Computed values

Formula & Case & Method & Remark & Result \\
\hline
an O vacancy with added F near the interface of amorphous HfO2 on amorphous In3GaZn2O8 & 2.0 Å into the amorphous HfO2 from interface 1 & HSE06 hybrid DFT & one site in one model; a lower structure may be missing; not checked against measurements & E$_{b}$(F) at E$_{F}$ = E$_{V}$ of a-In$_{3}$GaZn$_{2}$O$_{8}$ (vs. free F atom, E$_{b}$ > 0 means bound) 2.18 eV; binding energy of F relative to a free F atom (positive if bound), Fermi level at midgap of amorphous In$_{3}$GaZn$_{2}$O$_{8}$ 3.31 eV; E$_{bind}$ of F (isolated-atom reference, positive = stable against loss of the atom), E$_{F}$ at the amorphous In$_{3}$GaZn$_{2}$O$_{8}$ CBM 4.44 eV \\
V_O with added F near the a-SiO$_{2}$/a-InGaZnO$_{4}$ interface & d$_{int}$ = 6.4 Å (in a-InGaZnO$_{4}$, from interface #1) & HSE06 hybrid DFT & one site in one model; not checked against measurements & F binding energy at fixed charge state q = +1 (free-atom reference, positive = bound) 5.91 eV \\
V_O with added F near the a-HfO$_{2}$/a-In$_{2}$O$_{3}$ interface & d$_{int}$ = 0.6 Å (in a-In$_{2}$O$_{3}$, from interface #1) & HSE06 hybrid DFT & one site in one model; not checked against measurements & F binding energy at fixed charge state q = +1 (free-atom reference, positive = bound) 5.38 eV \\
Sn on Ga's site with added F near the interface of amorphous Al2O3 on amorphous InGaZnO4 & 0.6 Å into the amorphous InGaZnO4 from interface 1 & HISS & one site in one model; not checked against measurements & binding energy of F relative to a free F atom (positive if bound), Fermi level at midgap of amorphous InGaZnO$_{4}$ 1.18 eV; E$_{bind}$ of F (isolated-atom reference, positive = stable against loss of the atom), E$_{F}$ at the amorphous InGaZnO$_{4}$ CBM 2.96 eV \\
V_O with added F near the a-HfO$_{2}$/a-InGaZn$_{4}$O$_{7}$ interface & d$_{int}$ = 0.6 Å (in a-InGaZn$_{4}$O$_{7}$, from interface #1) & HSE06 hybrid DFT & one site in one model; a nearby site is lower; a lower state of another sort isn't counted; includes a wider rearrangement of the stack; a lower structure may be missing; not checked against measurements & E$_{b}$(F) at E$_{F}$ = E$_{V}$ of a-InGaZn$_{4}$O$_{7}$ (vs. free F atom, E$_{b}$ > 0 means bound) 2.66 eV; binding energy of F relative to a free F atom (positive if bound), Fermi level at midgap of amorphous InGaZn$_{4}$O$_{7}$ 3.90 eV; E$_{bind}$ of F (isolated-atom reference, positive = stable against loss of the atom), E$_{F}$ at the amorphous InGaZn$_{4}$O$_{7}$ CBM 5.14 eV \\
Ga dangling bond (backed by three As) with added F near the interface of Al2O3 on In0.5Ga0.5As(110) & 0.8 Å into In$_{0.5}$Ga$_{0.5}$As from interface 2, the lower-side (110) In$_{0.5}$Ga$_{0.5}$As–Al$_{2}$O$_{3}$ interface & r2SCAN meta-GGA & one site in one model; the site was built around H, so may be tight; a lower structure may be missing; a nearby site is lower; a lower state of another sort isn't counted; not checked against measurements & F binding energy at fixed charge state q = 0 (free-atom reference, positive = bound) 5.44 eV; binding energy relative to an isolated F atom (positive if bound) with the Fermi level at the valence band maximum of In$_{0.5}$Ga$_{0.5}$As 4.53 eV; F binding energy E$_{b}$ (free-atom reference, positive if bound, E$_{F}$ at In$_{0.5}$Ga$_{0.5}$As midgap) 4.63 eV; binding energy relative to an isolated F atom with the Fermi level at the conduction band minimum of In$_{0.5}$Ga$_{0.5}$As (positive = bound) 4.72 eV \\
V_O with added F near the a-Al$_{2}$O$_{3}$/a-In$_{3}$GaZn$_{2}$O$_{8}$ interface & d$_{int}$ = 2.2 Å (in a-Al$_{2}$O$_{3}$, from interface #1) & HISS & one site in one model; not checked against measurements & F binding energy at fixed charge state q = +1 (free-atom reference, positive = bound) 6.89 eV \\
N dangling bond (backed by two Si) with added F near the interface of nitrided SiO2 on Si(001) & d$_{int}$ = 2.0 Å (in a-SiO$_{2}$, from interface #2) & HSE06 hybrid DFT & one site in one model; the site was built around H, so may be tight; a lower structure may be missing; not checked against measurements & F binding energy at fixed charge state q = 0 (free-atom reference, positive = bound) 2.65 eV; binding energy E$_{b}$ with respect to a free F atom (E$_{F}$ at the Si VBM, E$_{b}$ > 0 if bound) 2.42 eV; binding energy relative to an isolated F atom with the Fermi level at Si midgap (positive = bound) 1.85 eV; dissociation energy to release a free F atom with the Fermi level at the CBM of Si (positive if bound) 1.29 eV \\